Calculated properties

| Formula | Symmetry | Case | Functional | Remark | Result |
|---|---|---|---|---|---|
| NbVN2 | Pmm2 | 1 + 1 superlattice | DFT-PBEsol | - | mean atomic volume 9.5 Å³/atom |
| orthorhombic Hf6SeTe3 | Amm2 | - | optB88-vdW | doubtful: it includes the strain energy of another functional's geometry | E_mix (ref. Hf3Te2 and Hf3Se2, both I4/mmm) 5.409 meV per atom |
| monoclinic LaO3Y | P21/m | - | evGW0@r²SCAN | - | theoretical bandgap energy 4.08 eV |
| triclinic Ge3S6Se2Si | P1 | - | optB88-vdW | doubtful: it relaxed to a cell whose proportions differ from the given one's by over 8% | E_form -0.47 eV atom⁻¹ |